Computed values

r2SCAN run on V2CuSn (Imm2) finished: ΔE_f = 0.06 eV atom⁻¹
r2SCAN run on Cu3MoO6 (R3c) finished: ΔE_f = -1.23 eV atom⁻¹
r2SCAN run on tetragonal Mn2CoPt (P4/mmm, No. 123) finished: ΔE_f = -0.41 eV atom⁻¹
r2SCAN+rVV10 run on monoclinic PtGaTaTe5 (Cm, No. 8) finished: ΔE_f = -0.38 eV atom⁻¹
r2SCAN run on orthorhombic Y6B (Pmma, No. 51) finished: ΔE_f = -0.11 eV atom⁻¹
r2SCAN+rVV10 run on monoclinic Mn3Te2Cl4 (P2_1/c, No. 14) finished: ΔE_f = -1.17 eV atom⁻¹
r2SCAN run on chalcopyrite NaPN2 (I-42d) finished: ΔE_f = -0.80 eV atom⁻¹
HSE06 run on rhombohedral Lu2Sc6AlN9 (R-3, No. 148) finished: ΔE_f = -1.86 eV atom⁻¹
r2SCAN run on ilmenite-type sodium niobate (R-3, No. 148) finished: ΔE_f = -2.74 eV atom⁻¹; vs experimental value: NaNbO3 (Pbcm): formation enthalpy = -1315.9 kJ/mol (298 K)
r2SCAN run on monoclinic Zn2BeO3 (Cc, No. 9) finished: ΔE_f = -2.04 eV atom⁻¹
r2SCAN run on orthorhombic Zn2HfO4 (Pbca, No. 61) finished: ΔE_f = -2.48 eV atom⁻¹
r2SCAN run on cubic GdIn3O6 (Ia-3, No. 206) finished: ΔE_f = -2.26 eV atom⁻¹
r2SCAN+rVV10 run on monoclinic In2SiTe5 (P2_1, No. 4) finished: ΔE_f = -0.27 eV atom⁻¹
r2SCAN run on monoclinic HfMnZn2 (P2_1/m, No. 11) finished: ΔE_f = -0.20 eV atom⁻¹
r2SCAN run on rhombohedral Mn2Co12P7 (R-3, No. 148) finished: ΔE_f = -0.44 eV atom⁻¹
r2SCAN run on Nb3V2Ge (C2) finished: ΔE_f = -0.26 eV atom⁻¹